TiTaCN (space group R3m, rhombohedral) by PBEsol -> formation energy -1.24 eV/atom
La$_2$ScAl$_3$O$_9$ (space group P$\bar{3}$m1, trigonal), at the lattice parameters of La$_2$YAl$_3$O$_9$ by PBE -> mean electron effective mass 0.90 m_e